{"compound": "GaS2Sb3Se2Te2", "space_group": "#8", "method": "vdW-DF-C09", "remark": "doubtful: the cell and its end members may not have kept one structure", "mixing enthalpy with respect to Cm Sb3GaSe4Te2 and Cm Sb3GaS4Te2 [meV atom⁻¹]": 17.49}